GaAlSc2O6 (R3, no. 146) was studied in PBEsol, where its ΔE_mix vs. R3c ScAlO3 and R3c ScGaO3 equals 4.477 meV atom⁻¹.